DFT results

Within RPBE//rev-vdW-DF2, the reaction Ir(hfac)(CO)* → Ir(CO)* + hfac* on Ir(111) (hfac: hexafluoroacetylacetonate) (remark: DFT didn't follow the whole path) is found to have an Ea from the adsorbed reactant of 0.74 eV. the reaction cymene* → cyclo[C(CH(CH3)2)CHCHC(CH2)CHCH]* + H* on Ru(0001) (cymene: p-cymene) was studied in optB88-vdW//rev-vdW-DF2 (remark: the same calculation in rev-vdW-DF2 missed its lab check), where its Ea from the adsorbed reactant equals 0.30 eV and its apparent activation barrier, referenced to the gas-phase reactant equals -2.22 eV.